Simulation summary

Al₂BP₃ (#8), neutral point defect V_B (site 2 of 2), 72-atom simulation cell by DD-r2SCANH -> calculated widest band gap in the vicinity of the Fermi level 0.645 eV, largest single-site spin moment (m_max) 0.275 μB